Q: What does GGA-PBEsol give for LuTl intermetallic (space group No. 221)?
A: The logarithmic average phonon frequency ω_log is 7.0 meV, the intrinsic London penetration depth is 45 nm, the ξ_0 (clean limit) is 1771 nm and the twice the first moment of the Eliashberg function α²F(ω) is 33 meV².

Task: estimate the r²SCAN result for CaYNiH₅ (calcium yttrium nickel hydride) (space group No. 107).
Answer: formation energy per atom -0.59 eV per atom

Q: What does r²SCAN give for ScInPb2 (space group P4/mmm)?
A: The net magnetic moment μ is 0.00 μB/atom.

Task: estimate the r²SCAN result for Ce₂ThO₆ (cerium thorium oxide) (space group No. 71).
Answer: V/N 13.8 A^3/atom